Simulation summary

| compound | method | C-H distance in the transition state (breaking bond) [Å] | magnitude of the transition state's imaginary frequency (rigid slab) [cm-1] | net Bader charge on the adsorbate in the transition state [e] | zero-point correction to the forward barrier [eV] |
|---|---|---|---|---|---|
| H-transfer step from adsorbed CCH2CHC to the Ru(0001) surface, CCH2CHC* → CCHCHC* + H* | rev-vdW-DF2 | 1.50 | 788 | -0.99 | -0.14 |
| bond-breaking step that turns adsorbed CH3CHC into adsorbed CH2CHC plus hydrogen adatom on Ni/Si-terminated NiSi(111) | rev-vdW-DF2 | 1.52 | 891 | -1.59 | -0.17 |
| the reaction CH3C(CH2)N* → CH3C(CH)N* + H* on Al/Ni-terminated NiAl(110) | rev-vdW-DF2 | 1.75 | 750 | -1.86 | -0.15 |
| H-transfer step from adsorbed CH3NC(CH3)O to the Ni(111) surface, CH3NC(CH3)O* → CH3C(O)NCH2* + H* | rev-vdW-DF2 | 1.53 | 988 | -0.59 | -0.17 |